r2SCAN+U run on orthorhombic InCrO4 in Cmcm, (112) face, O termination above O, O, O and Cr finished: specific surface energy = 0.72 J m⁻²
r2SCAN+U run on Rb2NaMnO4 in P21/m, (010) surface, ending in O over Rb2NaMnO2 finished: specific surface energy = 0.43 J m⁻²
r2SCAN+rVV10 run on Bi3SeS3 in P21/m, (100) surface, ending in Bi over 2 S finished: specific surface energy = 0.19 J m⁻²
r2SCAN meta-GGA run on monoclinic Ta3As in C2/c, (100) face, Ta termination above Ta and Ta finished: specific surface energy = 1.92 J m⁻²
r2SCAN meta-GGA run on rhombohedral Sr7Zr(BO3)6 in R-3, (31-42) face, 2 O termination above O finished: specific surface energy = 1.22 J m⁻²
r2SCAN meta-GGA run on monoclinic LaCuS2 in P21/c, (11-1) face, S termination above Cu finished: specific surface energy = 0.47 J m⁻²
r2SCAN meta-GGA run on rhombohedral EuBN2 in R-3c, (10-11) face, a half-occupied layer of N termination above BN, Eu, EuBN2, Eu, BN, 2 N and BN finished: specific surface energy = 1.23 J m⁻²
r2SCAN meta-GGA run on CsCl-type YbZn, (111) face, a half-occupied layer of Zn termination above Yb finished: specific surface energy = 1.07 J m⁻²
r2SCAN meta-GGA run on monoclinic BiCrO4F in C2/m, (001) face, O termination above CrO finished: specific surface energy = 0.32 J m⁻²
r2SCAN meta-GGA run on orthorhombic scandium sesquisulfide (Sc2S3) in Fddd, (010) face, Sc2S3 termination above Sc2S3 finished: specific surface energy = 0.56 J m⁻²
r2SCAN meta-GGA run on orthorhombic TiPdSi in Pnma, (100) face, Ti termination above Pd finished: specific surface energy = 2.39 J m⁻²
r2SCAN meta-GGA run on monoclinic sodium orthoantimonate (Na3SbO4) in P2/c, (011) face, O termination above 2 Na finished: specific surface energy = 0.72 J m⁻²
r2SCAN meta-GGA run on hexagonal EuAgP in P63/mmc, (10-10) face, a half-occupied layer of Eu termination above AgP finished: specific surface energy = 1.04 J m⁻²
r2SCAN meta-GGA run on hexagonal CeAuGe in P63mc, (10-10) face, a half-occupied layer of Ce termination above AuGe finished: specific surface energy = 1.36 J m⁻²
r2SCAN+rVV10 run on monoclinic Al2Te5 in C2/m, (10-1) face, a half-occupied layer of Te termination above Te and Te finished: specific surface energy = 0.21 J m⁻²
r2SCAN meta-GGA run on orthorhombic Mg2RhZn in Cmcm, (001) face, a half-occupied layer of Zn termination above Mg2Rh finished: specific surface energy = 1.20 J m⁻²
r2SCAN meta-GGA run on orthorhombic BaMg4Zn in Pmma, (100) face, a half-occupied layer of Mg termination above Mg and BaMgZn finished: specific surface energy = 0.76 J m⁻²
r2SCAN+rVV10 run on InGaSb2 in I-42d, (101) surface, ending in half a plane of Sb over In finished: specific surface energy = 0.72 J m⁻²
r2SCAN meta-GGA run on trigonal LaYNi2P2 in P-3m1, (0001) face, a half-occupied layer of La termination above NiP finished: specific surface energy = 1.58 J m⁻²
r2SCAN+rVV10 run on monoclinic C6H15NO8 in P21, (101) face, H termination above 2 H (out of C2H3O5), CH, CH (out of CH2), N, H (out of 3 H), HO, H, O, 2 H (out of 3 H), 2 H, H (out of CH2), O, C2HO5 (out of C2H3O5) and C4H2 finished: specific surface energy = 0.36 J m⁻²
r2SCAN meta-GGA run on CsCl-type AgZn, (111) face, a half-occupied layer of Ag termination above Zn finished: specific surface energy = 1.14 J m⁻²
r2SCAN+rVV10 run on orthorhombic boron thiophosphate (BPS4) in I222, (010) face, 2 S termination above BP finished: specific surface energy = 0.14 J m⁻²
r2SCAN+rVV10 run on indium monotelluride-I, (110) face, a half-occupied layer of In termination above Te finished: specific surface energy = 0.29 J m⁻²
r2SCAN meta-GGA run on melilite-type Y2Be2GeO7, (100) face, O termination above Y finished: specific surface energy = 1.30 J m⁻²